La2GaAl7 (P4mm, tetragonal); DFT-r2SCAN; E_form: -0.42 eV atom⁻¹
Sc4Ga2O (I4/mmm); DFT-r2SCAN; E_form: -1.34 eV atom⁻¹
HfGaAl (Cmmm, orthorhombic); DFT-r2SCAN; E_form: -0.46 eV atom⁻¹
CuS (F-43m, cubic); DFT-r2SCAN; E_form: -0.28 eV atom⁻¹ [experimental value: CuS (P63/mmc): formation enthalpy -53.1 kJ/mol (298 K)]
Sr2ZrIr4Ge3 (P-4m2); DFT-r2SCAN; E_form: -0.73 eV atom⁻¹
YNi5Si2 (Immm, orthorhombic); DFT-r2SCAN; E_form: -0.59 eV atom⁻¹
Sc3AuC (Pm-3m, cubic); DFT-r2SCAN; E_form: -0.72 eV atom⁻¹
YRu2 (Fd-3m, cubic); DFT-r2SCAN; E_form: -0.29 eV atom⁻¹
YPd2Cu (I4/mmm, tetragonal); DFT-r2SCAN; E_form: -0.62 eV atom⁻¹
ZrIn (P4/mmm, tetragonal); DFT-r2SCAN; E_form: -0.43 eV atom⁻¹
La5InSn2 (I4/mcm, tetragonal); DFT-r2SCAN; E_form: -0.74 eV atom⁻¹
Cr2Ni9Pd (P4/mmm, tetragonal); DFT-r2SCAN; E_form: 0.04 eV atom⁻¹